Computed values

Within r2SCAN+rVV10, the (21-31) surface of trigonal ScAl3Te6 (space group P-31c, #163) is found to have a surface formation energy of 0.37 J m-2.

normal spinel ZnFe2O4 was studied in r2SCAN+U, where its heat of formation equals -1.71 eV/atom. As measured, it has a formation enthalpy of -281.7 kcal/mol (298 K).

Within the study of adsorption in HSE06+D4 (starting from r2SCAN's structures), the (101) surface of rutile PdF2 (space group P42/mnm) (slab: large) is found to have an E_ads of CO (HSE06+D4) of -0.95 eV.

Within DFT-r2SCAN, a neutral Ag vacancy in Ag7Hg(AsO4)(SO4)Te2 (space group P21) (Ag-rich) is found to have an E_f of 0.97 eV.

Ba3GaN3 (space group P63/m) was studied in DFT-r2SCAN (remark: with most of the surface rearranged), where its area-averaged γ of the equilibrium crystal shape (ECS) equals 0.51 J m-2, its surface area fraction of the dominant form on the equilibrium crystal shape equals 55 %, its degree of flatness of the equilibrium particle shape equals 1.39, its crystal elongation from the Wulff construction equals 1, its equilibrium crystal shape (ECS) sphericity Ψ equals 0.93 and its formation energy E_f of 5 nm NPs equals -0.599 eV/atom.

double perovskite Ba2LuNbO6 was studied in G0W0@r2SCAN (with r2SCAN's spin-orbit coupling added), where its calculated minimum direct band gap (G0W0+SOC) equals 4.74 eV and its calculated E_g,dir − E_g (G0W0+SOC) equals 0.02 eV.

Within DFT-r2SCAN, monoclinic K7AgSi4O12 (space group Pm, #6) is found to have a mean atomic volume of 16.2 Å^3/atom.

monoclinic Mg6AgGa3 (space group P2_1/m, #11) was studied in DFT-r2SCAN, where its theoretical density equals 4.04 g cm⁻³, its E_hull (compound itself excluded from the hull) equals 44 meV atom⁻¹, its cohesive energy of the solid equals 2.29 eV/atom and its DOS at the Fermi level equals 0.33 per eV per atom.

monoclinic Ba3NiAs2Cl4 (space group P2_1/m, #11) was studied in r2SCAN+rVV10, where its theoretical density equals 3.89 g cm⁻³, its E_hull (compound itself excluded from the hull) equals 169 meV atom⁻¹, its cohesive energy of the solid equals 4.27 eV/atom and its DOS at the Fermi level equals 0.24 per eV per atom.

monoclinic Sb2O3 (space group P2_1/m, #11) was studied in DFT-r2SCAN, where its heat of formation equals -1.37 eV/atom. In the lab, Sb2O3 (cubic, Fd-3m) shows a formation enthalpy of -686.2 kJ/mol, or -1.4224 eV/atom (298 K).

Ag4(SO4)Te (space group P213) was studied in DD-RSH-CAM with spin-orbit coupling, where its calculated energy by which the lowest direct gap exceeds the band gap with the DD-RSH-CAM functional equals 0.09 eV.

Within r2SCAN+rVV10, monoclinic V2O3(SO4)2 (space group C2, #5) (NSP calculation) is found to have a theoretical density of 3.21 g cm⁻³ and a cohesive energy of the solid of 5.00 eV/atom.